Simulation summary

r²SCAN gives BaSc2As2O (space group P4/mmm) an unscreened Drude plasma energy of 2.12 eV, a minimum unscreened ħω_p over polarizations of 1.67 eV, a lowest-energy plasmon of 9.57 eV, a solar-weighted absorptance of an optically thick sample of 69 %, a visible light transmission (VLT) through a 10 nm film of 53 % and a hyperbolic bandwidth of 0.03 eV.

r²SCAN predicts that monoclinic S5SeY5 (space group #12) has an unscreened Drude plasma energy of 4.31 eV, a minimum unscreened ħω_p over polarizations of 3.36 eV, a lowest-energy plasmon of 2.08 eV, an above-plasmon transparency window width of 1.52 eV, a −Re(ε)/Im(ε) at a wavelength of 633 nm of 1.0 and a solar-weighted absorptance of an optically thick sample of 48 %.

r²SCAN gives rhombohedral Mn4TaZr (space group #160) an unscreened Drude plasma energy of 3.05 eV, a minimum unscreened ħω_p over polarizations of 2.89 eV, a lowest-energy plasmon of 8.77 eV, a solar-weighted absorptance of an optically thick sample of 43 %, a visible light transmission (VLT) through a 10 nm film of 19 % and a hyperbolic bandwidth of 0.00 eV.

r²SCAN predicts that orthorhombic Al9Au2Ca3 (space group #71) has an unscreened Drude plasma energy of 4.32 eV, a minimum unscreened ħω_p over polarizations of 3.56 eV, a lowest-energy plasmon of 13.89 eV, a −Re(ε)/Im(ε) at a wavelength of 633 nm of 0.01, a solar-weighted absorptance of an optically thick sample of 38 % and a visible light transmission (VLT) through a 10 nm film of 17 %.

r2SCAN+rVV10 predicts that La8AsTe4S3 (space group R-3m) has an unscreened Drude plasma energy of 2.40 eV, a minimum unscreened ħω_p over polarizations of 1.60 eV, a lowest-energy plasmon of 1.90 eV, an above-plasmon transparency window width of 0.00 eV, a solar-weighted absorptance of an optically thick sample of 54 % and a visible light transmission (VLT) through a 10 nm film of 73 %.

r²SCAN predicts that L12 CrPd3 has an unscreened Drude plasma energy of 4.91 eV, a lowest-energy plasmon of 8.32 eV, a −Re(ε)/Im(ε) at a wavelength of 633 nm of 0.86, a solar-weighted absorptance of an optically thick sample of 29 %, a visible light transmission (VLT) through a 10 nm film of 32 % and an average interband ε₂ between 800 and 2500 nm of 47.

r²SCAN gives tetragonal Ca2Ga4Ir3Mg (space group #115) an unscreened Drude plasma energy of 3.94 eV, a minimum unscreened ħω_p over polarizations of 2.90 eV, a lowest-energy plasmon of 14.51 eV, a −Re(ε)/Im(ε) at a wavelength of 633 nm of 0.52, a solar-weighted absorptance of an optically thick sample of 34 % and a visible light transmission (VLT) through a 10 nm film of 27 %.

r²SCAN gives tetragonal CuGa4La5 (space group #123) an unscreened Drude plasma energy of 3.21 eV, a minimum unscreened ħω_p over polarizations of 2.75 eV, a lowest-energy plasmon of 11.65 eV, a −Re(ε)/Im(ε) at a wavelength of 633 nm of 0.21, a solar-weighted absorptance of an optically thick sample of 38 % and a visible light transmission (VLT) through a 10 nm film of 19 %.

r2SCAN+rVV10 predicts that La5Bi4Se (space group Immm) has an unscreened Drude plasma energy of 2.56 eV, a minimum unscreened ħω_p over polarizations of 2.28 eV, a lowest-energy plasmon of 0.76 eV, an above-plasmon transparency window width of 0.17 eV, a solar-weighted absorptance of an optically thick sample of 64 % and a visible light transmission (VLT) through a 10 nm film of 38 %.

r²SCAN gives cubic AlMgSc2 (space group #225) an unscreened Drude plasma energy of 3.29 eV, a lowest-energy plasmon of 4.35 eV, an interband absorption onset energy of 0.41 eV, an above-plasmon transparency window width of 0.00 eV, a −Re(ε)/Im(ε) at a wavelength of 633 nm of 0.13 and a solar-weighted absorptance of an optically thick sample of 44 %.

r²SCAN predicts that cubic CrMnMoV (space group #216) has an unscreened Drude plasma energy of 4.30 eV, a lowest-energy plasmon of 10.45 eV, a solar-weighted absorptance of an optically thick sample of 40 %, a visible light transmission (VLT) through a 10 nm film of 12 % and an average interband ε₂ between 800 and 2500 nm of 38.

r²SCAN predicts that orthorhombic CaSn5 (space group #65) has an unscreened Drude plasma energy of 5.96 eV, a minimum unscreened ħω_p over polarizations of 5.32 eV, a lowest-energy plasmon of 13.27 eV, a −Re(ε)/Im(ε) at a wavelength of 633 nm of 1.1, a solar-weighted absorptance of an optically thick sample of 21 % and a visible light transmission (VLT) through a 10 nm film of 19 %.

r²SCAN gives SrTiIr (space group P4/nmm) an unscreened Drude plasma energy of 2.68 eV, a minimum unscreened ħω_p over polarizations of 1.30 eV, a lowest-energy plasmon of 11.74 eV, a solar-weighted absorptance of an optically thick sample of 53 %, a visible light transmission (VLT) through a 10 nm film of 36 % and a hyperbolic bandwidth of 0.00 eV.

r²SCAN gives tetragonal Ge4La2Pd3Rh (space group #115) an unscreened Drude plasma energy of 4.05 eV, a minimum unscreened ħω_p over polarizations of 2.12 eV, a lowest-energy plasmon of 13.33 eV, a −Re(ε)/Im(ε) at a wavelength of 633 nm of 0.27, a solar-weighted absorptance of an optically thick sample of 41 % and a visible light transmission (VLT) through a 10 nm film of 34 %.

r²SCAN gives orthorhombic Mg3Rh4Ta (space group #47) an unscreened Drude plasma energy of 3.86 eV, a minimum unscreened ħω_p over polarizations of 3.47 eV, a lowest-energy plasmon of 14.91 eV, a solar-weighted absorptance of an optically thick sample of 43 %, a visible light transmission (VLT) through a 10 nm film of 22 % and a hyperbolic bandwidth of 0.00 eV.

r²SCAN gives orthorhombic BNbTa (space group #63) an unscreened Drude plasma energy of 5.55 eV, a minimum unscreened ħω_p over polarizations of 4.33 eV, a lowest-energy plasmon of 21.65 eV, a solar-weighted absorptance of an optically thick sample of 45 %, a visible light transmission (VLT) through a 10 nm film of 23 % and a hyperbolic bandwidth of 0.00 eV.